Computed values

Q: What does r2SCAN+rVV10 give for AlGa<sub>2</sub>InO<sub>6</sub> in #33?
A: The crystal density is 5.92 g/cm3, the E<sub>hull</sub> (compound itself excluded from the hull) is 45 meV per atom and the energy of cohesion is 5.31 eV/atom.

Task: estimate the r2SCAN+rVV10 result for beta-MgCl<sub>2</sub> in #164.
Answer: crystal density 2.40 g/cm3 and energy of cohesion 3.69 eV/atom
In experiments on MgCl2 (R-3m), the density is 2.316 g/cm³ (293 K) and the cohesive energy is 1032.4 kJ/mol, or 3.5666 eV per atom (298.15 K, atomisation enthalpy at 298 K).

Task: estimate the r2SCAN result for Zn<sub>3</sub>GeAs<sub>2</sub>S<sub>2</sub> in #115.
Answer: crystal density 4.76 g/cm3 and energy of cohesion 3.05 eV/atom

Task: estimate the r2SCAN result for Sc<sub>10</sub>C<sub>5</sub>Sb<sub>4</sub>HF in #156.
Answer: crystal density 4.90 g/cm3, E<sub>hull</sub> (compound itself excluded from the hull) 17 meV per atom, energy of cohesion 5.44 eV/atom and density of states at the Fermi energy 0.25 per eV per atom

Task: estimate the r2SCAN+rVV10 result for Cs2Pb2O3 in I213.
Answer: crystal density 6.63 g/cm3, E<sub>hull</sub> (compound itself excluded from the hull) -48 meV per atom and energy of cohesion 3.76 eV/atom

Task: estimate the r2SCAN0 result for BeAl15Hf7AsO40 in P1.
Answer: crystal density 5.70 g/cm3

Task: estimate the r2SCAN result for VLi<sub>3</sub>Se<sub>4</sub> in #121.
Answer: crystal density 3.36 g/cm3, E<sub>hull</sub> (compound itself excluded from the hull) 51 meV per atom and energy of cohesion 3.52 eV/atom

Q: What does r2SCAN give for NiCo<sub>3</sub>Hf<sub>2</sub> in #166?
A: The crystal density is 12.01 g/cm3, the E<sub>hull</sub> (compound itself excluded from the hull) is 39 meV per atom, the energy of cohesion is 5.58 eV/atom and the density of states at the Fermi energy is 0.70 per eV per atom.

Task: estimate the r2SCAN result for Hg<sub>2</sub>AgZr<sub>5</sub> in #139.
Answer: crystal density 9.48 g/cm3, E<sub>hull</sub> (compound itself excluded from the hull) 81 meV per atom, energy of cohesion 4.14 eV/atom and density of states at the Fermi energy 0.71 per eV per atom

Q: What does r2SCAN+rVV10 give for Mg<sub>3</sub>Sb<sub>2</sub>As<sub>2</sub>O<sub>6</sub>F<sub>6</sub> in #42?
A: The crystal density is 4.45 g/cm3 and the energy of cohesion is 4.61 eV/atom.

Task: estimate the r2SCANh result for WCu<sub>3</sub>KS<sub>4</sub> in #4.
Answer: crystal density 4.27 g/cm3

Task: estimate the revTPSS result for Y4ON in P21/m.
Answer: crystal density 5.39 g/cm3 and density of states at the Fermi energy 0.71 per eV per atom